Simulation summary

1. S2 Se2 Sn1 Ti1 (space group P3m1): LDA (VWN) (remark: doubtful: the gap is so narrow that the bands may be crossed or inverted) calculated band gap 0.0 eV
2. Ga1 Li1 Pt1 Ti1 (space group F-43m): MS-B86bl calculated band gap 1.3 eV
3. F6 Ge1 Hg1 (space group R-3m), on the lattice of HgHfF6: DD-RSH-CAM calculated band gap 8.4 eV
4. Cd1 Pb2 Sb4 Zn1 (space group I-4): optB88-vdW calculated band gap 0.0 eV
5. Mg2 O4 Zr1 (space group Imma): HSE06 hybrid DFT calculated band gap 5.5 eV
6. chalcopyrite CuAlTe2: HSE06 hybrid DFT calculated band gap 2.2 eV; vs experiment: band gap 2.06 eV (chalcopyrite, 300 K)
7. Cd2HgSe3 (space group Cc): HSEsol calculated band gap 0.9 eV
8. Co2 Mo3 Ni1 (space group P-6m2): PBEsol+DMFT calculated band gap 0.0 eV
9. C6 N4 (space group P2_1/c), at 1.5 GPa: MS0 calculated band gap 2.2 eV
10. KTlS (space group P3m1): HSE06 hybrid DFT calculated band gap 2.2 eV
11. Al1 Bi1 Ga2 P2 (space group I-4m2), on the lattice of Ga2AlP2Sb: DFT (PBEsol) calculated band gap 0.0 eV
12. La2PTe (space group P4/mmm), on the lattice of La2AsTe: HSE06 hybrid DFT calculated band gap 0.0 eV